Simulation summary

We ran r2SCAN+rVV10 on BiSbS (#12) and found that its ρ_calc is 7.12 g/cc, its energy relative to competing phases is 25 meV atom⁻¹, its cohesive energy is 3.04 eV/atom and its density of states at the Fermi level is 0.13 per eV per atom.
We ran r2SCAN+rVV10 on NiCrF6 (#148) and found that its largest atom-resolved magnetic moment is 1.79 Bohr magnetons, its magnetisation μ0M is 0.00 T and its energetic preference for ferromagnetism over the lowest-lying alternative ordering is -49 meV per magnetic atom.
We ran r2SCAN+U on NaCa6Ni3O12 (C2) and found that its formation energy from the elements is -2.27 eV/atom.
When Mg2ZrCr (#11) is calculated with DFT-r2SCAN, the largest atom-resolved magnetic moment is 3.15 Bohr magnetons, the magnetisation μ0M is 0.00 T, the absolute spin polarisation at the Fermi level is 0.00 % and the energetic preference for ferromagnetism over the lowest-lying alternative ordering is -98 meV per magnetic atom.
When Co7Rh (#225) (double counting: fixed, bands: pbesol, kelvin: 600) is calculated with PBEsol+DMFT at 600 K with a fixed double counting, paramagnetic, the DMFT-calculated electronic gap of the paramagnet is 0.0 eV, the DMFT mass enhancement is 2.20, the γ_DMFT per f.u. is 106.4 mJ/(mol K²), the maximum persistent local magnetic moment along one axis in the paramagnetic state (DMFT) is 0.84 Bohr magnetons and the max. local √⟨m_z²⟩ (DMFT) is 1.65 Bohr magnetons.
We ran DFT-r2SCAN on SrPb (#63) and found that its formation energy from the elements is -0.72 eV/atom.
We ran r2SCAN+rVV10 on Zn3ZrS5 (#157) and found that its cell volume per atom is 20.5 Å³/atom.
We ran DFT-r2SCAN on Cu3O4 (#88) and found that its bulk modulus K is 142 GPa.